{"formula": "theta-Al2O3", "sg": "C2/m", "case": "F on O's site next to Mg on Al's site, charge -1, spin 1/2, on the O site with 3 Al at a mean 1.83 Å and the Al site with 6 O at a mean 1.93 Å, about C1 symmetry", "xc": "DD-PBE0 on HSE06 geometries", "remark": "this charge is never the stable one", "net spin on all the Al atoms [electrons]": 0.55, "net spin on all the F atoms [electrons]": 0.09, "net spin on all the Mg atoms [electrons]": 0.02, "net spin on all the O atoms [electrons]": 0.34}